compound & theory & remark & result \\
\hline
amorphous In20Si16Se64 & r2SCAN+rVV10 & a learned potential made the glass & gravimetric density 4.391 g/cm³; Young's modulus (Y) 21.7 GPa; average atomic coordination 3.12; average bond distance 2.513 Å; ΔE$_f$ -0.478 eV atom⁻¹ \\
amorphous ZrLaSiO$_x$ (Zr:La:Si = 61:24:15) & r²SCAN & a learned potential made the glass & static dielectric constant 19.3 \\
amorphous In-Sn-Zn-O (cation ratio In:Sn:Zn = 39:39:22) & r²SCAN & a learned potential made the glass & static dielectric constant 15.3 \\
amorphous TaTiSrO$_x$ (Ta:Ti:Sr = 67:25:8) & r2SCAN+rVV10 & a learned potential made the glass & gravimetric density 6.599 g/cm³; Young's modulus (Y) 84.1 GPa; avg. CN of cations 5.79; average bond distance 2.033 Å; ΔE$_f$ -3.12 eV atom⁻¹ \\